| Compound | Case | Functional | Remark | Result |
|---|---|---|---|---|
| gas-phase reaction ZrCpCl3 → ZrCl3 + Cp | - | ωB97M-V//PBE0-D3(BJ) | not checked against measurements | DH_298 (bond dissociation enthalpy) 413.9 kJ mol⁻¹; G(products) − G(reactants) at 298 K and 1 bar 350 kJ mol⁻¹; G(products) − G(reactants) at 500 K and 1 bar 307 kJ mol⁻¹; G(products) − G(reactants) at 700 K and 1 bar 265 kJ mol⁻¹ |
| the gas-phase reaction Ge(vinyl)Cl3 → GeCl3 + vinyl | - | PBE0-D3(BJ) | not checked against measurements | DH_298 (bond dissociation enthalpy) 341.5 kJ mol⁻¹; entropy of reaction at 298 K and 1 bar 178 J/(mol K) |
| the gas-phase reaction Ge(CF3)Cl3 → GeCl3 + CF3 | - | ωB97M-V//PBE0-D3(BJ) | - | DH_298 (bond dissociation enthalpy) 284.7 kJ mol⁻¹; G(products) − G(reactants) at 298 K and 1 bar 229 kJ mol⁻¹; G(products) − G(reactants) at 500 K and 1 bar 189 kJ mol⁻¹; G(products) − G(reactants) at 700 K and 1 bar 150 kJ mol⁻¹ |
| gas-phase reaction Mn(dmamp)2 → Mn(dmamp) + dmamp | dmamp: 1-dimethylamino-2-methyl-2-propoxo | r2SCAN-D4//PBE0-D3(BJ) | not checked against measurements; the functionals disagree widely | DH_298 (bond dissociation enthalpy) 387.1 kJ mol⁻¹ |
| gas-phase reaction Ir(hfac)(chd) → Ir(hfac) + chd | chd: 1,3-cyclohexadiene, hfac: hexafluoroacetylacetonato | ωB97M-V//PBE0-D3(BJ) | not checked against measurements | DH_298 (bond dissociation enthalpy) 409.1 kJ mol⁻¹; G(products) − G(reactants) at 298 K and 1 bar 351 kJ mol⁻¹; G(products) − G(reactants) at 500 K and 1 bar 308 kJ mol⁻¹; G(products) − G(reactants) at 700 K and 1 bar 267 kJ mol⁻¹ |
| gas-phase reaction AuMe3(OH2) → AuMe3 + H2O | - | ωB97M(2)//PBE0-D3(BJ) | this method missed its lab check | DH_298 (bond dissociation enthalpy) 67.0 kJ mol⁻¹ |
| gas-phase reaction AsCl2(OtBu) → AsCl2 + OtBu | - | ωB97M(2)//PBE0-D3(BJ) | not checked against measurements | DH_298 (bond dissociation enthalpy) 312.8 kJ mol⁻¹ |
| gas-phase reaction Sr(dmap)2 → Sr(dmap) + dmap | dmap: 1-dimethylamino-2-propoxo | r2SCAN-D4//PBE0-D3(BJ) | not checked against measurements | DH_298 (bond dissociation enthalpy) 393.7 kJ mol⁻¹ |
| gas-phase reaction Y(SiMe3)3 → Y(SiMe3)2 + SiMe3 | - | r2SCAN-D4//PBE0-D3(BJ) | not checked against measurements | DH_298 (bond dissociation enthalpy) 199.9 kJ mol⁻¹ |
| gas-phase reaction SnMe3(CF3) → SnMe2(CF3) + Me | - | ωB97M-V//PBE0-D3(BJ) | - | DH_298 (bond dissociation enthalpy) 295.9 kJ mol⁻¹; G(products) − G(reactants) at 298 K and 1 bar 247 kJ mol⁻¹; G(products) − G(reactants) at 500 K and 1 bar 212 kJ mol⁻¹; G(products) − G(reactants) at 700 K and 1 bar 177 kJ mol⁻¹ |
| gas-phase reaction AsMe2(SiMe3) → AsMe2 + SiMe3 | - | ωB97M(2)//PBE0-D3(BJ) | - | DH_298 (bond dissociation enthalpy) 282.6 kJ mol⁻¹ |
| the gas-phase reaction Mg(OSiMe3)2 → Mg(OSiMe3) + OSiMe3 | - | PBE0-D3(BJ) | not checked against measurements | DH_298 (bond dissociation enthalpy) 451.0 kJ mol⁻¹; entropy of reaction at 298 K and 1 bar 173 J/(mol K) |
| gas-phase reaction SeH(tBu) → SeH + tBu | - | PBE0-D3(BJ) | - | DH_298 (bond dissociation enthalpy) 239.6 kJ mol⁻¹; entropy of reaction at 298 K and 1 bar 168 J/(mol K) |
| gas-phase reaction InBr3(AsH3) → InBr3 + AsH3 | - | PBE0-D3(BJ) | this method missed its lab check | DH_298 (bond dissociation enthalpy) 53.3 kJ mol⁻¹; entropy of reaction at 298 K and 1 bar 134 J/(mol K) |
| gas-phase reaction Mo(nPr)F5 → MoF5 + nPr | - | CCSD(T)//PBE0-D3(BJ) | - | DH_298 (bond dissociation enthalpy) 118.8 kJ mol⁻¹ |
| gas-phase reaction Zr(NH2)3(NMe2) → Zr(NH2)2(NMe2) + NH2 | - | r2SCAN-D4//PBE0-D3(BJ) | not checked against measurements | DH_298 (bond dissociation enthalpy) 390.1 kJ mol⁻¹ |
| gas-phase reaction ZnCl(NH2) → ZnCl + NH2 | - | ωB97M(2)//PBE0-D3(BJ) | not checked against measurements | DH_298 (bond dissociation enthalpy) 349.9 kJ mol⁻¹ |
| gas-phase reaction Hf(OMe)4(NH2Me) → Hf(OMe)4 + MeNH2 | - | r2SCAN-D4//PBE0-D3(BJ) | not checked against measurements | DH_298 (bond dissociation enthalpy) 70.3 kJ mol⁻¹ |
| gas-phase reaction Nb(O)Me3 → Nb(O)Me2 + Me | - | ωB97M-V//PBE0-D3(BJ) | not checked against measurements; a structure keeps a stray imaginary mode | DH_298 (bond dissociation enthalpy) 302.7 kJ mol⁻¹; G(products) − G(reactants) at 298 K and 1 bar 259 kJ mol⁻¹; G(products) − G(reactants) at 500 K and 1 bar 227 kJ mol⁻¹; G(products) − G(reactants) at 700 K and 1 bar 195 kJ mol⁻¹ |
| the gas-phase reaction SnHI3 → SnI3 + H | - | ωB97M-V//PBE0-D3(BJ) | - | DH_298 (bond dissociation enthalpy) 267.2 kJ mol⁻¹; G(products) − G(reactants) at 298 K and 1 bar 232 kJ mol⁻¹; G(products) − G(reactants) at 500 K and 1 bar 207 kJ mol⁻¹; G(products) − G(reactants) at 700 K and 1 bar 183 kJ mol⁻¹ |
| gas-phase reaction NbF4(OiPr) → NbF4 + OiPr | - | CCSD(T)//PBE0-D3(BJ) | not checked against measurements | DH_298 (bond dissociation enthalpy) 402.6 kJ mol⁻¹ |
| gas-phase reaction SnCl3I → SnCl3 + I | - | ωB97M(2)//PBE0-D3(BJ) | - | DH_298 (bond dissociation enthalpy) 242.6 kJ mol⁻¹ |
| gas-phase reaction Mg(OAc)2 → Mg(OAc) + OAc | - | PBE0-D3(BJ) | not checked against measurements | DH_298 (bond dissociation enthalpy) 512.4 kJ mol⁻¹; entropy of reaction at 298 K and 1 bar 202 J/(mol K) |
| gas-phase reaction ZnHCl → ZnH + Cl | - | ωB97M-V//PBE0-D3(BJ) in PySCF | - | DH_298 (bond dissociation enthalpy) 453.5 kJ mol⁻¹ |
| the gas-phase reaction MoMeCl5 → MoCl5 + Me | - | r2SCAN-D4//PBE0-D3(BJ) | - | DH_298 (bond dissociation enthalpy) 48.5 kJ mol⁻¹ |
| gas-phase reaction SiHF3 → SiF3 + H | - | ωB97M-V//PBE0-D3(BJ) | - | DH_298 (bond dissociation enthalpy) 422.1 kJ mol⁻¹; G(products) − G(reactants) at 298 K and 1 bar 386 kJ mol⁻¹; G(products) − G(reactants) at 500 K and 1 bar 361 kJ mol⁻¹; G(products) − G(reactants) at 700 K and 1 bar 336 kJ mol⁻¹ |
| gas-phase reaction Sb(NEt2)3 → Sb(NEt2)2 + NEt2 | - | CCSD(T)//PBE0-D3(BJ) | not checked against measurements | DH_298 (bond dissociation enthalpy) 234.7 kJ mol⁻¹ |
| gas-phase reaction SiMe3(NHMe) → SiMe3 + NHMe | - | PBE0-D3(BJ) | not checked against measurements | DH_298 (bond dissociation enthalpy) 401.4 kJ mol⁻¹; entropy of reaction at 298 K and 1 bar 168 J/(mol K) |
| gas-phase reaction CF2 → CF + F | - | r2SCAN-D4//PBE0-D3(BJ) | - | DH_298 (bond dissociation enthalpy) 513.2 kJ mol⁻¹ |
| gas-phase reaction Mo(MeCp)(CO)2(NO) → Mo(MeCp)(CO)2 + NO | - | ωB97M-V//PBE0-D3(BJ) | not checked against measurements; unsure, as CCSD(T) disagrees; a ground state's spin is unsure | DH_298 (bond dissociation enthalpy) 303.2 kJ mol⁻¹; G(products) − G(reactants) at 298 K and 1 bar 252 kJ mol⁻¹; G(products) − G(reactants) at 500 K and 1 bar 215 kJ mol⁻¹; G(products) − G(reactants) at 700 K and 1 bar 178 kJ mol⁻¹ |
| gas-phase reaction IrBr → Ir + Br | - | CCSD(T)//PBE0-D3(BJ) | not checked against measurements; spin-orbit coupling is treated only roughly | DH_298 (bond dissociation enthalpy) 275.5 kJ mol⁻¹ |
| gas-phase reaction SeMe(NMe2) → SeMe + NMe2 | - | ωB97M-V//PBE0-D3(BJ) in PySCF | not checked against measurements | DH_298 (bond dissociation enthalpy) 199.7 kJ mol⁻¹ |